DFT results

At the HISS level, oxygen vacancy with 2 incorporated hydrogen atoms near the interface of amorphous SiO2 on amorphous InGaZnO4 (6.4 Å into the a-InGaZnO4 from interface 1) (remark: one site in one model; the passivant doesn't stay bonded at the defect; not checked against measurements) shows a binding energy against dissociation into 2 free H atoms (positive = bound), at E_F = E_C of amorphous InGaZnO4 of 5.03 eV. At the HSE level, oxygen vacancy with 2 incorporated hydrogen atoms near the interface of amorphous Al2O3 on amorphous InGaZnO4 (0.7 Å into the a-InGaZnO4 from interface 2) (remark: one site in one model; a lower structure may be missing; not checked against measurements) shows an E_B (positive = exothermic binding) from 2 atomic H, same charge +2 on both sides of the reaction of 5.68 eV.